When zinc-blende ZnTe (gap: own, wavelength: 248, period: 100, width: 30, height: 150) is calculated with r2SCAN with the gap of VASP's r2SCAN, with independent particles, the thin-film refractive index (n) at λ = 248 nm is 3.02 and the film extinction coefficient at 248 nm is 3.01. When trigonal In3GaSe4 (P3m1) (gap: G0W0, wavelength: 248, period: 100, width: 30, height: 150) is calculated with r2SCAN with the gap of G₀W₀@r2SCAN, with independent particles, the thin-film refractive index (n) at λ = 248 nm is 3.19 and the film extinction coefficient at 248 nm is 2.08. When trigonal MnAl6C4 (P-3m1) (gap: HSE06, wavelength: 248, period: 100, width: 30, height: 150) is calculated with r2SCAN, with independent particles, the thin-film refractive index (n) at λ = 248 nm is 3.15 and the film extinction coefficient at 248 nm is 1.58. We ran r2SCAN, with independent particles on trigonal Sc2TaC2N (P-3m1) (gap: HSE06, wavelength: 248, period: 100, width: 30, height: 150) and found that its thin-film refractive index (n) at λ = 248 nm is 2.82 and its film extinction coefficient at 248 nm is 1.72. We ran r2SCAN, with independent particles on MgNb2N3 (P63/mcm) (gap: HSE06, wavelength: 248, period: 100, width: 27, height: 150) and found that its thin-film refractive index (n) at λ = 248 nm is 2.72 and its film extinction coefficient at 248 nm is 1.65. When Li2BeSnTe4 (I-4) (gap: own, wavelength: 248, period: 100, width: 30, height: 150) is calculated with r2SCAN+rVV10, with independent particles, the thin-film refractive index (n) at λ = 248 nm is 2.65 and the film extinction coefficient at 248 nm is 1.77. When chalcopyrite LiInTe2 (I-42d) (gap: G0W0, wavelength: 248, period: 100, width: 30, height: 150) is calculated with r2SCAN+rVV10 with the gap of G₀W₀@r2SCAN, with independent particles, the thin-film refractive index (n) at λ = 248 nm is 2.74 and the film extinction coefficient at 248 nm is 1.46. We ran r2SCAN+rVV10, with independent particles on La3RuN5 (P4/ncc) (gap: HSE06, wavelength: 248, period: 100, width: 30, height: 150) and found that its thin-film refractive index (n) at λ = 248 nm is 2.55 and its film extinction coefficient at 248 nm is 1.57.